formula; space group; system; method; result
GeO6Si2; C222, orthorhombic; pressure: 6 GPa; r²SCAN; computed band gap 5.45 eV
BiScO3; R-3c; -; GGA-PBEsol; formation energy -2.39 eV atom⁻¹